Calculations on interstitial fluorine in low-density amorphous InGaZnO$_{4}$ (4.75 g/cm³) (site where it relaxes to a fluoride ion in charge state -1, F coordinated to two Zn atoms at 1.96 and 2.29 Å, E$_{F}$ at the CBM, relative to ½F$_{2}$) with HSE06 hybrid DFT (remark: a learned potential made the glass; not checked against measurements; one site in one model) yield a formation energy (charge -1) of -3.63 eV.
With HSE06 hybrid DFT, we obtain for substitutional Ga on an Al site near the amorphous Al$_{2}$O$_{3}$/amorphous InGaZn$_{4}$O$_{7}$ interface (5.1 Å into the amorphous Al2O3 from interface 2, at a site bonded to 5 O, Fermi level at the VBM of amorphous InGaZn4O7, against α-Ga and fcc Al) (remark: one site in one model; a hybrid's energy for a metal is a doubtful reference; not checked against measurements) a formation energy (charge 0) of 2.91 eV.
With rev-vdW-DF2, we obtain for CHCHCCC adsorbed on Al/Cu-terminated η2-CuAl(001) (axes b < c < a) (remark: this method missed its lab check) a formation energy (against CH4(g) and H2(g)) of 7.56 eV.
Calculations on oxygen interstitial near the interface between orthorhombic HfO$_{2}$(100) and amorphous SiO$_{2}$ (4.8 Å into the amorphous SiO2 from interface 1, bonded to 2 Si at charge 0, bonded to 2 Si at charge -2, Fermi level at the VBM of orthorhombic HfO2, against O2 molecules) with HSE06 hybrid DFT (remark: one site in one model; the defect moves or rebonds away from this site; its depth differs with its charge; not checked against measurements) yield a formation energy (charge -1) of 5.08 eV and a formation energy (charge -2) of 7.62 eV.
With HSE06 hybrid DFT, we obtain for O vacancy near the amorphous Y$_{2}$O$_{3}$/amorphous SiO$_{2}$ interface (depth 1.7 Å from interface 1 into amorphous Y$_{2}$O$_{3}$, site bonded to 4 Y, E$_{F}$ at VBM(a-Y$_{2}$O$_{3}$), relative to gas-phase O$_{2}$ molecules) (remark: one site in one model; not converged with the cell's size; a lower structure may be missing; not checked against measurements) a formation energy (charge +2) of -2.02 eV.
Calculations on SiCl adsorbed on Si-terminated tetragonal WSi2(112) precovered with 12.9 O per nm² (1.24 nm² cell) with RPBE//rev-vdW-DF2 (remark: the same calculation in rev-vdW-DF2 missed its lab check on clean surfaces; the surface itself rearranges; the layer rearranges into a higher form than its reference, and a lower one may exist; an adsorbed state may be short-lived; may include a further rebuilding of the surface) yield a formation energy (against SiH4(g), HCl(g) and H2(g)) of 0.43 eV and a change in adsorption energy from the clean surface (positive if weaker) of 1.07 eV.
With HISS, we obtain for Cl interstitial in amorphous In-Ga-O (In:Ga = 1:2) (for E$_{F}$ at the CB minimum and ½Cl$_{2}$ as the reservoir, at the position where Cl settles at charge -1 as chloride, with bond distances to In of 2.56, 2.56 and 2.73 Å) (remark: a learned potential made the glass; not checked against measurements; one site in one model; includes a lasting rearrangement of the glass) a formation energy (charge -1) of -1.00 eV.
With optB88-vdW//rev-vdW-DF2, we obtain for HfBr$_{2}$/HfSi(210) (Si termination, lattice parameters b < c < a) (remark: the same calculation in rev-vdW-DF2 missed its lab check) a formation energy (against Hf(s), HBr(g) and H2(g)) of -4.31 eV.
Calculations on Cu(vtms) adsorbed on Al/Cu-terminated θ-CuAl2(101) (vtms: vinyltrimethylsilane, SiC5H12) with optB88-vdW//rev-vdW-DF2 (remark: the same calculation in rev-vdW-DF2 missed its lab check) yield a formation energy (against Cu(s), CH4(g), SiH4(g) and H2(g)) of 2.25 eV.
With RPBE//rev-vdW-DF2, we obtain for SiH$_{2}$CH$_{3}$(ads) on Mo$_{3}$Si(110) (Si-term., 3.7 N(CH$_{3}$)$_{2}$/nm² preadsorbed) (1.35 nm² of surface per periodic cell) (remark: the same calculation in rev-vdW-DF2 missed its lab check on clean surfaces; the layer rearranges into a higher form than its reference, and a lower one may exist; the search may have missed a lower arrangement of the layer) a formation energy (against CH4(g), SiH4(g) and H2(g)) of -0.09 eV and a change in adsorption energy from the clean surface (positive if weaker) of 0.31 eV.
With HSE06 (relaxed in HSE06), we obtain for interstitial H in amorphous In-Si oxide (In:Si = 14:1) (mean over sites, Fermi level at the conduction band minimum, against ½H2) (remark: a learned potential made the glass; not checked against measurements) a formation energy (charge +1) of -1.23 eV and a formation energy (charge -1, counting only the hydride at -1) of 1.55 eV.
Calculations on CHCC on Al/Co-terminated CoAl(110) with 6.6 preadsorbed O atoms/nm² (0.91 nm² of surface per periodic cell) with r²SCAN+rVV10//rev-vdW-DF2 (remark: the same calculation in rev-vdW-DF2 missed its lab check on clean surfaces; the energy of spin polarization is rev-vdW-DF2's; the slab's lower magnetic state isn't used) yield a formation energy (against CH4(g) and H2(g)) of 4.31 eV and a change in adsorption energy from the clean surface (positive if weaker) of -0.39 eV.
With rev-vdW-DF2, we obtain for the adsorbate cyclo[C(CH$_{3}$)CH$_{2}$CH$_{2}$CH$_{2}$CH$_{2}$] on a HfN(100) slab with Hf and N both in the terminating layer (remark: this method missed its lab check) a formation energy (against CH4(g) and H2(g)) of 3.63 eV.
With optB88-vdW//rev-vdW-DF2, we obtain for CCH$_{2}$CHC on O-precovered Rh(211) (5.6 O/nm²) (1.07 nm² of surface per periodic cell) (remark: the same calculation in rev-vdW-DF2 missed its lab check on clean surfaces; the layer rearranges into a higher form than its reference, and a lower one may exist; the search may have missed a lower arrangement of the layer) a formation energy (against CH4(g) and H2(g)) of 4.33 eV and a change in adsorption energy from the clean surface (positive if weaker) of 0.70 eV.
Calculations on a neutral vacant aluminum site in AuAl$_{2}$ (space group Fm$\bar{3}$m) with optB86b-vdW on r²SCAN geometries (remark: not checked against measurements) yield a formation energy (against bulk Al) of 1.74 eV.
Calculations on Al(CH$_{3}$)$_{2}$ adsorbed on Al/Ni-terminated NiAl(110) precovered with 3.0 Me-amd per nm² (1.64 nm² cell, Me-amd: N,N'-dimethylacetamidinate) with RPBE//rev-vdW-DF2 (remark: the same calculation in rev-vdW-DF2 missed its lab check on clean surfaces) yield a formation energy (against Al(s), CH4(g) and H2(g)) of 2.72 eV.